Relaxed structures from a DFT study of As on Ge's site at the Lomer edge dislocation in Ge (Fd-3m)

They can include metastable forms and reference structures, such as a clean host or a free molecule. Learned potentials proposed many of the starting structures, and made any amorphous part.

The defect in the dipole's cell (AsGe559), relaxed in r2SCAN:
560
Lattice="19.962 -20.1924 -2.0262 19.9653 20.1924 1.9898 0 0 16.0607" pbc="T T T"
Ge 20.041 -18.038 -0.018
Ge 22.148 -16.59 -0.021
Ge 18.166 -16.541 -0.017
Ge 20.494 -12.269 -0.018
Ge 24.505 -12.272 -0.023
Ge 16.587 -12.207 -0.014
Ge 12.659 -12.076 -0.011
Ge 10.641 -10.758 -0.01
Ge 14.665 -10.758 -0.013
Ge 18.564 -10.792 -0.016
Ge 22.504 -10.821 -0.021
Ge 26.573 -10.849 -0.025
Ge 8.647 -6.77 -0.008
Ge 12.644 -6.768 -0.012
Ge 16.522 -6.605 -0.014
Ge 20.398 -6.494 -0.018
Ge 24.43 -6.456 -0.023
Ge 28.556 -6.313 -0.027
Ge 32.657 -6.312 -0.03
Ge 10.644 -5.472 -0.01
Ge 6.782 -5.263 -0.008
Ge 14.509 -5.262 -0.012
Ge 18.361 -5.057 -0.016
Ge 22.34 -5.036 -0.02
Ge 26.401 -4.96 -0.024
Ge 34.813 -4.959 -0.034
Ge 30.606 -4.78 -0.03
Ge 9.4 -1.309 -0.009
Ge 11.894 -1.309 -0.01
Ge 5.636 -0.822 -0.004
Ge 15.658 -0.821 -0.015
Ge 1.607 -0.748 -0.001
Ge 19.686 -0.749 -0.018
Ge 23.718 -0.699 -0.02
Ge 37.503 -0.7 -0.037
Ge 27.815 -0.569 -0.024
Ge 33.414 -0.561 -0.018
Ge 19.686 -19.444 1.991
Ge 22.338 -15.157 1.987
Ge 18.362 -15.131 1.994
Ge 20.4 -13.696 1.989
Ge 24.429 -13.738 1.984
Ge 16.523 -13.583 1.99
Ge 10.645 -9.422 1.999
Ge 14.664 -9.419 1.995
Ge 18.561 -9.398 1.992
Ge 22.504 -9.369 1.987
Ge 26.573 -9.347 1.982
Ge 30.607 -9.337 1.979
Ge 8.629 -8.101 1.999
Ge 12.658 -8.099 1.996
Ge 16.59 -7.976 1.994
Ge 20.493 -7.921 1.99
Ge 24.506 -7.921 1.985
Ge 28.584 -7.828 1.981
Ge 10.646 -4.171 1.998
Ge 6.871 -3.902 2
Ge 14.425 -3.9 1.996
Ge 18.178 -3.64 1.991
Ge 22.156 -3.605 1.987
Ge 26.261 -3.501 1.984
Ge 34.956 -3.501 1.975
Ge 30.601 -3.248 1.979
Ge 8.873 -2.597 1.998
Ge 12.42 -2.598 1.997
Ge 5.19 -2.219 2.003
Ge 16.104 -2.217 1.993
Ge 20.055 -2.153 1.99
Ge 24.069 -2.112 1.988
Ge 37.149 -2.114 1.971
Ge 28.235 -1.978 1.983
Ge 32.976 -1.985 1.976
Ge 8.274 1.971 2.001
Ge 13.018 1.971 1.995
Ge 4.103 2.112 2.006
Ge 17.184 2.113 1.989
Ge 21.2 2.155 1.988
Ge 25.146 2.216 1.985
Ge 36.063 2.204 1.974
Ge 28.825 2.595 1.98
As 32.374 2.597 1.98
Ge 10.645 3.241 1.998
Ge 6.301 3.496 2.002
Ge 14.987 3.499 1.994
Ge 19.097 3.606 1.99
Ge 23.075 3.646 1.986
Ge 26.82 3.909 1.982
Ge 34.416 3.927 1.977
Ge 30.581 4.186 1.979
Ge 8.623 7.825 2
Ge 12.669 7.826 1.996
Ge 16.748 7.922 1.992
Ge 20.759 7.924 1.987
Ge 24.663 7.982 1.984
Ge 28.597 8.106 1.981
Ge 10.646 9.335 1.998
Ge 14.68 9.346 1.995
Ge 18.748 9.373 1.99
Ge 22.69 9.401 1.985
Ge 26.589 9.426 1.983
Ge 24.736 13.585 1.984
Ge 16.825 13.739 1.992
Ge 20.858 13.7 1.988
Ge 22.897 15.134 1.986
Ge 18.916 15.158 1.99
Ge 20.055 -18.038 3.998
Ge 22.157 -16.59 3.995
Ge 18.181 -16.548 4
Ge 20.493 -12.27 3.998
Ge 24.505 -12.273 3.992
Ge 16.584 -12.212 4.002
Ge 12.658 -12.079 4.01
Ge 10.641 -10.761 4.005
Ge 14.664 -10.761 4.002
Ge 18.56 -10.795 3.998
Ge 22.504 -10.821 3.994
Ge 26.573 -10.849 3.99
Ge 8.647 -6.77 4.007
Ge 12.644 -6.768 4.004
Ge 16.522 -6.605 4.002
Ge 20.398 -6.494 3.997
Ge 24.43 -6.456 3.992
Ge 28.556 -6.312 3.989
Ge 32.657 -6.312 3.985
Ge 10.644 -5.473 4.005
Ge 6.782 -5.263 4.007
Ge 14.509 -5.262 4.003
Ge 18.361 -5.057 3.999
Ge 22.34 -5.036 3.995
Ge 26.4 -4.96 3.992
Ge 34.813 -4.96 3.983
Ge 30.606 -4.78 3.988
Ge 9.4 -1.309 4.006
Ge 11.894 -1.309 4.005
Ge 5.636 -0.822 4.011
Ge 15.658 -0.821 4
Ge 1.607 -0.748 4.013
Ge 19.686 -0.749 3.997
Ge 23.718 -0.699 3.996
Ge 37.502 -0.699 3.979
Ge 27.816 -0.568 3.989
Ge 33.414 -0.56 3.969
Ge 7.865 0.556 4.009
Ge 13.428 0.557 4.003
Ge 3.76 0.695 4.014
Ge 17.532 0.698 3.997
Ge 21.566 0.751 3.996
Ge 25.591 0.823 3.995
Ge 35.63 0.824 3.99
Ge 29.336 1.315 3.991
Ge 31.834 1.281 4.022
Ge 10.646 4.776 4.006
Ge 6.438 4.958 4.01
Ge 14.853 4.959 4.001
Ge 18.913 5.038 3.997
Ge 22.89 5.061 3.994
Ge 26.741 5.266 3.993
Ge 34.465 5.274 4.003
Ge 30.623 5.478 4.004
Ge 8.596 6.309 4.007
Ge 12.695 6.31 4.004
Ge 16.822 6.457 4
Ge 20.852 6.497 3.995
Ge 24.728 6.611 3.991
Ge 28.61 6.766 3.982
Ge 32.609 6.789 3.987
Ge 14.681 10.848 4.003
Ge 18.75 10.825 3.998
Ge 22.693 10.796 3.993
Ge 26.592 10.767 3.991
Ge 24.666 12.213 3.991
Ge 16.747 12.274 4
Ge 20.761 12.273 3.995
Ge 12.668 12.365 4.004
Ge 19.103 16.59 3.998
Ge 23.083 16.551 3.994
Ge 21.205 18.037 3.996
Ge 19.687 -19.444 6.005
Ge 22.34 -15.157 6.003
Ge 18.362 -15.13 6.008
Ge 20.4 -13.696 6.004
Ge 24.43 -13.738 6
Ge 16.522 -13.583 6.01
Ge 10.644 -9.424 6.014
Ge 14.664 -9.421 6.01
Ge 18.561 -9.399 6.006
Ge 22.504 -9.37 6.002
Ge 26.573 -9.347 5.997
Ge 30.607 -9.337 5.995
Ge 8.63 -8.102 6.014
Ge 12.657 -8.101 6.011
Ge 16.59 -7.977 6.008
Ge 20.492 -7.922 6.004
Ge 24.506 -7.921 6
Ge 28.584 -7.828 5.997
Ge 10.646 -4.172 6.013
Ge 6.87 -3.902 6.015
Ge 14.424 -3.901 6.011
Ge 18.177 -3.64 6.006
Ge 22.155 -3.605 6.002
Ge 26.262 -3.499 5.999
Ge 34.947 -3.49 5.985
Ge 30.603 -3.241 5.993
Ge 8.873 -2.597 6.013
Ge 12.419 -2.599 6.013
Ge 5.19 -2.218 6.018
Ge 16.104 -2.217 6.008
Ge 20.054 -2.153 6.005
Ge 24.068 -2.112 6.004
Ge 37.146 -2.112 5.987
Ge 28.234 -1.973 6.001
Ge 32.971 -1.962 5.991
Ge 8.277 1.971 6.017
Ge 13.018 1.971 6.01
Ge 4.109 2.112 6.022
Ge 17.183 2.113 6.005
Ge 21.196 2.155 6.003
Ge 25.142 2.218 6.002
Ge 36.076 2.22 5.997
Ge 28.829 2.604 6.005
Ge 32.384 2.612 6.006
Ge 10.646 3.241 6.013
Ge 6.305 3.496 6.017
Ge 14.987 3.498 6.009
Ge 19.094 3.606 6.005
Ge 23.071 3.645 6.002
Ge 26.821 3.903 5.999
Ge 34.396 3.901 6.001
Ge 30.603 4.174 6.007
Ge 8.623 7.825 6.015
Ge 12.669 7.826 6.011
Ge 16.748 7.922 6.007
Ge 20.76 7.924 6.003
Ge 24.664 7.981 6
Ge 28.6 8.099 5.994
Ge 10.646 9.335 6.013
Ge 14.68 9.346 6.01
Ge 18.748 9.373 6.005
Ge 22.691 9.401 6
Ge 26.593 9.422 5.995
Ge 24.736 13.585 5.999
Ge 16.826 13.739 6.009
Ge 20.858 13.7 6.004
Ge 22.897 15.134 6.001
Ge 18.916 15.157 6.006
Ge 20.054 -18.037 8.012
Ge 22.157 -16.59 8.009
Ge 18.178 -16.549 8.013
Ge 20.494 -12.269 8.013
Ge 24.506 -12.272 8.008
Ge 16.588 -12.209 8.016
Ge 12.658 -12.083 8.018
Ge 10.642 -10.762 8.02
Ge 14.664 -10.763 8.017
Ge 18.563 -10.793 8.014
Ge 22.504 -10.821 8.01
Ge 26.573 -10.849 8.005
Ge 8.646 -6.771 8.022
Ge 12.644 -6.769 8.019
Ge 16.522 -6.606 8.016
Ge 20.397 -6.495 8.012
Ge 24.43 -6.456 8.007
Ge 28.557 -6.31 8.003
Ge 32.656 -6.309 8
Ge 10.644 -5.474 8.021
Ge 6.782 -5.263 8.022
Ge 14.509 -5.263 8.018
Ge 18.361 -5.057 8.014
Ge 22.339 -5.037 8.011
Ge 26.4 -4.958 8.007
Ge 34.81 -4.953 7.995
Ge 30.607 -4.777 8.002
Ge 9.401 -1.309 8.021
Ge 11.893 -1.309 8.02
Ge 5.637 -0.822 8.026
Ge 15.657 -0.821 8.015
Ge 1.607 -0.748 8.029
Ge 19.685 -0.749 8.013
Ge 23.716 -0.697 8.011
Ge 37.499 -0.695 7.995
Ge 27.817 -0.559 8.006
Ge 33.394 -0.555 8.001
Ge 7.866 0.556 8.024
Ge 13.428 0.557 8.018
Ge 3.761 0.695 8.029
Ge 17.531 0.698 8.012
Ge 21.564 0.751 8.011
Ge 25.59 0.823 8.009
Ge 35.623 0.822 8.001
Ge 29.356 1.304 8.007
Ge 31.849 1.301 8.004
Ge 10.647 4.776 8.021
Ge 6.44 4.958 8.025
Ge 14.852 4.959 8.016
Ge 18.912 5.038 8.013
Ge 22.888 5.062 8.009
Ge 26.741 5.266 8.007
Ge 34.473 5.27 8.005
Ge 30.608 5.483 8.009
Ge 8.597 6.309 8.023
Ge 12.695 6.31 8.019
Ge 16.822 6.457 8.016
Ge 20.851 6.498 8.011
Ge 24.728 6.609 8.007
Ge 28.606 6.773 8.006
Ge 32.608 6.776 8.002
Ge 14.681 10.848 8.018
Ge 18.751 10.825 8.013
Ge 22.693 10.795 8.008
Ge 26.594 10.764 8.004
Ge 24.667 12.211 8.005
Ge 16.747 12.274 8.015
Ge 20.762 12.273 8.01
Ge 12.668 12.365 8.019
Ge 19.101 16.591 8.013
Ge 23.083 16.551 8.01
Ge 21.204 18.038 8.011
Ge 19.687 -19.444 10.018
Ge 22.34 -15.157 10.017
Ge 18.362 -15.13 10.02
Ge 20.4 -13.697 10.019
Ge 24.43 -13.738 10.015
Ge 16.522 -13.583 10.023
Ge 10.644 -9.424 10.027
Ge 14.664 -9.421 10.024
Ge 18.56 -9.399 10.023
Ge 22.504 -9.369 10.017
Ge 26.573 -9.346 10.013
Ge 30.607 -9.336 10.01
Ge 8.629 -8.102 10.03
Ge 12.657 -8.101 10.027
Ge 16.59 -7.977 10.024
Ge 20.492 -7.922 10.021
Ge 24.506 -7.92 10.015
Ge 28.584 -7.826 10.011
Ge 10.646 -4.172 10.028
Ge 6.871 -3.902 10.03
Ge 14.424 -3.9 10.026
Ge 18.177 -3.64 10.021
Ge 22.155 -3.605 10.017
Ge 26.262 -3.498 10.014
Ge 34.95 -3.495 10.006
Ge 30.604 -3.241 10.009
Ge 8.873 -2.597 10.028
Ge 12.419 -2.598 10.027
Ge 5.19 -2.219 10.033
Ge 16.104 -2.217 10.023
Ge 20.054 -2.153 10.02
Ge 24.068 -2.112 10.018
Ge 37.147 -2.112 10.001
Ge 28.233 -1.972 10.013
Ge 32.975 -1.974 10.006
Ge 8.277 1.971 10.032
Ge 13.017 1.971 10.025
Ge 4.11 2.112 10.037
Ge 17.182 2.113 10.02
Ge 21.195 2.156 10.018
Ge 25.142 2.219 10.015
Ge 36.071 2.222 10.005
Ge 28.831 2.601 10.01
Ge 32.38 2.601 10.01
Ge 10.646 3.241 10.028
Ge 6.305 3.496 10.032
Ge 14.986 3.498 10.024
Ge 19.094 3.606 10.021
Ge 23.07 3.645 10.017
Ge 26.824 3.901 10.012
Ge 34.386 3.9 10.007
Ge 30.605 4.172 10.01
Ge 8.623 7.826 10.03
Ge 12.669 7.827 10.027
Ge 16.747 7.922 10.023
Ge 20.758 7.925 10.018
Ge 24.663 7.982 10.014
Ge 28.594 8.107 10.012
Ge 10.646 9.335 10.029
Ge 14.679 9.346 10.026
Ge 18.747 9.374 10.021
Ge 22.69 9.401 10.016
Ge 26.588 9.427 10.014
Ge 24.737 13.582 10.014
Ge 16.823 13.743 10.021
Ge 20.858 13.7 10.018
Ge 22.898 15.132 10.016
Ge 18.916 15.159 10.02
Ge 20.055 -18.038 12.026
Ge 22.157 -16.59 12.024
Ge 18.181 -16.548 12.025
Ge 20.493 -12.269 12.027
Ge 24.505 -12.273 12.023
Ge 16.584 -12.213 12.032
Ge 12.657 -12.078 12.027
Ge 10.641 -10.76 12.035
Ge 14.664 -10.761 12.032
Ge 18.56 -10.796 12.032
Ge 22.504 -10.821 12.025
Ge 26.573 -10.849 12.02
Ge 8.647 -6.77 12.037
Ge 12.644 -6.768 12.033
Ge 16.522 -6.605 12.031
Ge 20.398 -6.493 12.027
Ge 24.43 -6.455 12.023
Ge 28.557 -6.31 12.02
Ge 32.656 -6.309 12.016
Ge 10.644 -5.473 12.036
Ge 6.782 -5.263 12.038
Ge 14.509 -5.262 12.033
Ge 18.361 -5.057 12.029
Ge 22.34 -5.036 12.026
Ge 26.4 -4.958 12.022
Ge 34.81 -4.953 12.015
Ge 30.607 -4.777 12.017
Ge 9.401 -1.309 12.036
Ge 11.893 -1.309 12.035
Ge 5.637 -0.822 12.041
Ge 15.657 -0.821 12.03
Ge 1.607 -0.748 12.043
Ge 19.685 -0.749 12.027
Ge 23.716 -0.698 12.025
Ge 37.498 -0.695 12.008
Ge 27.816 -0.559 12.019
Ge 33.394 -0.555 12.011
Ge 7.866 0.556 12.039
Ge 13.428 0.557 12.033
Ge 3.761 0.695 12.044
Ge 17.531 0.698 12.027
Ge 21.564 0.751 12.025
Ge 25.59 0.823 12.021
Ge 35.623 0.822 12.008
Ge 29.356 1.304 12.014
Ge 31.848 1.3 12.016
Ge 10.646 4.776 12.036
Ge 6.44 4.958 12.04
Ge 14.852 4.959 12.031
Ge 18.912 5.038 12.028
Ge 22.889 5.061 12.023
Ge 26.741 5.266 12.018
Ge 34.473 5.27 12.009
Ge 30.607 5.483 12.01
Ge 8.597 6.309 12.038
Ge 12.695 6.31 12.034
Ge 16.822 6.457 12.031
Ge 20.851 6.498 12.026
Ge 24.728 6.609 12.021
Ge 28.605 6.773 12.019
Ge 32.608 6.776 12.014
Ge 14.68 10.849 12.033
Ge 18.749 10.828 12.028
Ge 22.692 10.796 12.023
Ge 26.593 10.764 12.024
Ge 24.667 12.212 12.024
Ge 16.745 12.279 12.03
Ge 20.761 12.274 12.026
Ge 12.668 12.367 12.034
Ge 19.101 16.591 12.028
Ge 23.083 16.55 12.024
Ge 21.205 18.037 12.026
Ge 19.686 -19.443 14.033
Ge 22.338 -15.158 14.033
Ge 18.362 -15.131 14.033
Ge 20.4 -13.695 14.034
Ge 24.429 -13.738 14.03
Ge 16.522 -13.585 14.044
Ge 10.645 -9.422 14.042
Ge 14.664 -9.419 14.039
Ge 18.561 -9.397 14.037
Ge 22.504 -9.369 14.033
Ge 26.573 -9.346 14.028
Ge 30.607 -9.336 14.025
Ge 8.629 -8.101 14.045
Ge 12.658 -8.099 14.041
Ge 16.59 -7.976 14.039
Ge 20.493 -7.921 14.035
Ge 24.506 -7.921 14.03
Ge 28.584 -7.828 14.026
Ge 10.646 -4.171 14.043
Ge 6.87 -3.901 14.045
Ge 14.424 -3.9 14.041
Ge 18.177 -3.64 14.036
Ge 22.156 -3.604 14.033
Ge 26.262 -3.499 14.029
Ge 34.947 -3.489 14.026
Ge 30.603 -3.241 14.026
Ge 8.873 -2.596 14.044
Ge 12.419 -2.598 14.043
Ge 5.19 -2.218 14.048
Ge 16.104 -2.217 14.038
Ge 20.054 -2.153 14.035
Ge 24.068 -2.112 14.033
Ge 37.146 -2.111 14.015
Ge 28.234 -1.973 14.025
Ge 32.97 -1.962 14.021
Ge 8.277 1.971 14.047
Ge 13.018 1.971 14.04
Ge 17.183 2.113 14.035
Ge 21.196 2.155 14.033
Ge 25.142 2.218 14.028
Ge 36.077 2.219 14.014
Ge 28.829 2.603 14.016
Ge 32.385 2.613 14.013
Ge 10.646 3.241 14.044
Ge 6.305 3.496 14.047
Ge 14.987 3.498 14.039
Ge 19.094 3.606 14.036
Ge 23.071 3.645 14.031
Ge 26.821 3.903 14.025
Ge 34.396 3.9 14.012
Ge 30.603 4.173 14.012
Ge 8.623 7.825 14.045
Ge 12.669 7.827 14.041
Ge 16.748 7.922 14.038
Ge 20.759 7.925 14.032
Ge 24.664 7.981 14.029
Ge 28.6 8.098 14.031
Ge 10.646 9.335 14.043
Ge 14.68 9.346 14.04
Ge 18.748 9.374 14.035
Ge 22.69 9.401 14.031
Ge 26.593 9.421 14.032
Ge 24.736 13.585 14.03
Ge 16.823 13.743 14.041
Ge 20.858 13.701 14.034
Ge 22.896 15.134 14.032
Ge 18.916 15.159 14.036
Ge 4.109 2.112 14.052
Ge 13.428 0.557 16.048
Ge 17.532 0.698 16.043
Ge 21.566 0.751 16.04
Ge 25.591 0.824 16.036
Ge 35.631 0.823 16.019
Ge 29.335 1.313 16.029
Ge 31.834 1.281 15.997
Ge 14.853 4.959 16.046
Ge 18.913 5.038 16.043
Ge 22.89 5.061 16.039
Ge 26.74 5.266 16.032
Ge 34.462 5.274 16.01
Ge 30.624 5.478 16.016
Ge 12.695 6.31 16.049
Ge 16.822 6.457 16.046
Ge 20.852 6.498 16.041
Ge 24.728 6.611 16.037
Ge 28.611 6.764 16.042
Ge 32.609 6.791 16.029
Ge 14.681 10.848 16.048
Ge 18.75 10.825 16.043
Ge 22.693 10.796 16.038
Ge 26.592 10.767 16.036
Ge 24.666 12.213 16.037
Ge 16.747 12.274 16.045
Ge 20.761 12.273 16.041
Ge 12.668 12.365 16.049
Ge 19.1 16.591 16.044
Ge 23.082 16.552 16.04
Ge 21.204 18.038 16.041
Ge 7.865 0.556 16.054
Ge 3.76 0.695 16.059
Ge 10.646 4.776 16.051
Ge 6.438 4.958 16.056
Ge 8.596 6.309 16.053
